Crystal; Space group; System; Theory; Remark; Magnetic moment [μB per atom]
monoclinic Hf2VS4Te2; C2/m; -; BEEF-vdW; -; 0.17
tetragonal Fe4IrAl5 (110); P4/mmm; thickness t = 4.1 Å; HSE06 hybrid DFT; -; 1.12
orthorhombic V2Rh3 (010); Immm; thickness t = 5.4 Å; r2SCAN meta-GGA; doubtful: the cells may differ in a second way, such as a distortion that only some of them made, so their differences needn't come from the stated change; 0.68
cubic NbMnIrAl (110); F-43m; thickness t = 8.6 Å; DFT (PBEsol); -; 0.42
tetragonal CrTiZrN3 (110); I4mm; thickness t = 8.7 Å; DFT-LDA; -; 0.46
GdY3Sc4O12; Pm; -; HSE06 hybrid DFT; -; 0.35
tetragonal ScFeGe (001); I4/mmm; thickness t = 12.5 Å; r2SCAN meta-GGA; doubtful; 0.15
VSe2; Cmce; -; r2SCAN+D3(BJ); -; 0.33
monoclinic V3SeS3; Cm; -; r2SCAN meta-GGA; doubtful: the cells may be in different spin or electronic states, so their differences needn't come from the stated change; 1.00
L21 TaCo2Al (110); -; thickness t = 4.2 Å; r2SCAN meta-GGA; -; 0.42
rhombohedral ZrNbFeCo3; R3m; -; DFT (PBEsol); doubtful; 0.40
NpB12; Fm-3m; (001) surface, 7.4 Å film; r2SCAN meta-GGA; -; 0.23
SrPuO4; R-3m; (11-20) surface, 3.9 Å film; HSE06 hybrid DFT; -; 0.33
tetragonal ScFeCo2C; P4/mmm; -; OFR2; -; 0.23
orthorhombic FeCoNi (001); Pnma; thickness t = 7.4 Å; DFT (PBEsol); -; 1.71
YbCoNiSi2; F222; -; HSE06 hybrid DFT; -; 0.22
tetragonal Co8Au (001); I4/mmm; thickness t = 7.1 Å; HSE06 hybrid DFT; doubtful: the cells may be in different spin or electronic states, so their differences needn't come from the stated change; 1.69
rhombohedral V6WO12; R-3; -; r2SCAN+rVV10; -; 0.63
rock-salt NpTe; -; -; PBEsol+SOC; -; 1.90
monoclinic V2CdBr6; C2/m; 2D slab, layer number N = 1; HSE06+D3; not the ground state; 0.67
triclinic Cu2Co2Cl6IBr; P1; -; DFT (PBEsol); -; 0.66
orthorhombic Zr2VCN2 (010); Imm2; thickness t = 6.7 Å; AM05; -; 0.05
Co2PtNi2; -; (110) film, about 7 Å thick (on the ordered crystal's own axes), with Pd for the outermost Pt; HSE06 hybrid DFT; doubtful: the cells may be in different spin or electronic states, so their differences needn't come from the stated change; 1.25
orthorhombic Ca3CrN3 (001); Cmcm; thickness t = 7.5 Å; r2SCAN meta-GGA; doubtful: the cells may be in different spin or electronic states, so their differences needn't come from the stated change; 0.05
monoclinic Mn2Ni4Zn3 (001); C2/m; thickness t = 14.7 Å; r2SCAN meta-GGA; -; 0.94
tetragonal Pu2Pd2In (100); P4/mbm; thickness t = 7.4 Å; r2SCAN meta-GGA; not the ground state; 2.26
Sc2MnRh3; Cmmm; (010) surface, 19.7 Å film; HSE06 hybrid DFT; -; 0.79
K2MnCl4Br2; I4/mmm; (101) surface, 5.7 Å film; HISS; -; 0.33
W4ReS9Te; Cm; -; rVV10; -; 0.05
orthorhombic TiNbCo2Pt2Al2; C222; -; DFT (PBEsol); -; 0.13
monoclinic CsCaMnCl6 (100); C2; thickness t = 6.9 Å; r2SCAN+rVV10; -; 0.44
hexagonal Y6MnAs2 (10-10); P-62m; thickness t = 20.2 Å; DFT (PBEsol); -; 0.02